Computed values

ωB97X-D3(BJ) gives gaseous Ga(NH2NH)(C2H5)2 a total dipole moment of 1.33 D.

PBE0-D3(BJ) predicts that gaseous Bi(vinyl)Cl2 has a dipole moment μ of 3.80 D, a HOMO level of -7.80 eV, a theoretical E$_{LUMO}$ − E$_{HOMO}$ of 5.67 eV, a zero point energy of 114.5 kJ mol⁻¹, a S° at T = 298 K of 385 J/(mol K) and a calculated harmonic wavenumber of the strongest IR absorption band of 320 cm-1.

scalar-relativistic r²SCAN predicts that an isolated pair of neutral Si and Rb atoms (lowest electronic state found, positive if the Rb end is positive) has a permanent dipole moment (PDM) at R = 1.8 Å of 6.52 D, a permanent dipole moment (PDM) at R = 2 Å of 6.84 D, a permanent dipole moment (PDM) at R = 2.2 Å of 5.08 D, a permanent dipole moment (PDM) at R = 2.4 Å of 6.70 D and a permanent dipole moment (PDM) at R = 2.6 Å of 7.83 D.

scalar-relativistic r²SCAN predicts that an isolated neutral Ag–Re atom pair (lowest state identified, negative values mean the rhenium end is negative) has a permanent dipole moment (PDM) at R = 0.9 Å of 2.56 D, a permanent dipole moment (PDM) at R = 1 Å of 2.63 D, a permanent dipole moment (PDM) at R = 1.1 Å of 2.57 D, a permanent dipole moment (PDM) at R = 1.2 Å of 0.79 D, a permanent dipole moment (PDM) at R = 1.3 Å of 0.87 D and a permanent dipole moment (PDM) at R = 1.4 Å of 1.59 D.

ωB97M-V without VV10//ωB97X-D3(BJ) predicts that gaseous Mo(C4H6) (name: (butadiene)molybdenum) (remark: a ground state's spin is unsure) has a permanent dipole moment of 3.46 D.

PBE0-D3(BJ) gives gaseous [Zn(NEt2)2]2 a dipole moment μ of 0.42 D, a HOMO level of -5.26 eV, a theoretical E$_{LUMO}$ − E$_{HOMO}$ of 5.02 eV, a zero point energy of 1458.9 kJ mol⁻¹, a S° at T = 298 K of 825 J/(mol K) and a calculated harmonic wavenumber of the strongest IR absorption band of 2936 cm-1.

scalar-relativistic r²SCAN predicts that an isolated neutral Ar–Ca atom pair (lowest state identified, negative values mean the calcium end is negative) has a permanent dipole moment (PDM) at R = 1.1 Å of 0.38 D, a permanent dipole moment (PDM) at R = 1.2 Å of -0.15 D, a permanent dipole moment (PDM) at R = 1.3 Å of 0.41 D, a permanent dipole moment (PDM) at R = 1.4 Å of 0.41 D, a permanent dipole moment (PDM) at R = 1.5 Å of 0.11 D and a permanent dipole moment (PDM) at R = 1.6 Å of -0.36 D.

scalar-relativistic r²SCAN predicts that an isolated neutral Sr–Zr atom pair (lowest state identified, negative values mean the zirconium end is negative) has a permanent dipole moment (PDM) at R = 0.3 Å of -0.39 D, a permanent dipole moment (PDM) at R = 0.35 Å of -0.97 D, a permanent dipole moment (PDM) at R = 0.4 Å of -1.04 D, a permanent dipole moment (PDM) at R = 0.45 Å of 0.64 D, a permanent dipole moment (PDM) at R = 0.5 Å of -0.36 D and a permanent dipole moment (PDM) at R = 0.6 Å of -0.84 D.

PBE0-D3(BJ) predicts that gaseous Al(CH3CH(CH2)CH3)2(CH3) has a total dipole moment of 0.16 D, a HOMO energy of -6.89 eV, a theoretical frontier orbital energy gap of 6.51 eV, a zero-point vibration energy of 727.8 kJ mol⁻¹ and a standard-state entropy at 298 K of 517 J/(mol K).

ωB97M-V without VV10//ωB97X-D3(BJ) gives gaseous MeN=CH2 (name: N-methylmethanimine) a permanent dipole moment of 1.58 D and an orientationally averaged static electronic polarizability of 5.37 Å3.

scalar-relativistic r²SCAN predicts that an isolated pair of neutral He and Zn atoms (lowest electronic state found, positive if the Zn end is positive) has a permanent dipole moment (PDM) at R = 0.6 Å of -3.70 D, a permanent dipole moment (PDM) at R = 0.7 Å of -4.24 D, a permanent dipole moment (PDM) at R = 0.8 Å of -4.47 D, a permanent dipole moment (PDM) at R = 0.9 Å of -4.46 D, a permanent dipole moment (PDM) at R = 1 Å of -4.32 D and a permanent dipole moment (PDM) at R = 1.1 Å of -4.11 D.

ωB97M-V without VV10//ωB97X-D3(BJ) gives gaseous MoSF4 (name: tetrafluorosulfidomolybdenum) a permanent dipole moment of 1.90 D.

PBE0-D3(BJ) gives gaseous InMe3(thf) (thf: tetrahydrofuran) a dipole moment μ of 3.65 D, a HOMO level of -6.49 eV, a theoretical E$_{LUMO}$ − E$_{HOMO}$ of 6.10 eV, a zero point energy of 589.5 kJ mol⁻¹, a S° at T = 298 K of 519 J/(mol K) and a calculated harmonic wavenumber of the strongest IR absorption band of 698 cm-1.

scalar-relativistic r²SCAN predicts that an isolated neutral Si–Sc atom pair (lowest state identified, negative values mean the scandium end is negative) has a permanent dipole moment (PDM) at R = 1 Å of 3.44 D, a permanent dipole moment (PDM) at R = 1.1 Å of 3.73 D, a permanent dipole moment (PDM) at R = 1.2 Å of 2.11 D, a permanent dipole moment (PDM) at R = 1.3 Å of 2.13 D, a permanent dipole moment (PDM) at R = 1.4 Å of 1.90 D and a permanent dipole moment (PDM) at R = 1.5 Å of 1.19 D.

PBE0-D3(BJ) predicts that gaseous Pt(CH2CHCH2)2 has a total dipole moment of 0.32 D, a HOMO energy of -6.07 eV, a theoretical frontier orbital energy gap of 5.79 eV, a zero-point vibration energy of 373.3 kJ mol⁻¹ and a standard-state entropy at 298 K of 364 J/(mol K).

ωB97M-V without VV10//ωB97X-D3(BJ) gives gaseous Sn(vinyl) (name: vinyltin) a permanent dipole moment of 0.53 D.